First-principles data

According to PBE, a freestanding sheet of HfZrSn4S12 (uniaxial strain of +4% parallel to the shortest primitive vector, no Poisson relaxation) has an average nearest-neighbor distance of 2.598 angstrom, a distance between the outermost atomic planes of 2.908 angstrom, a shortest Hf nearest-neighbour distance of 2.589 angstrom and a largest Hf–ligand distance in the first coordination shell of 2.591 angstrom.

At the PBEsol level, Hf3CN2 (P-3m1) (on the lattice of Ti3CN2) shows an average nearest-neighbor distance of 2.115 angstrom and a Hf-site bond length averaged over the 6 nearest neighbours of 2.118 angstrom.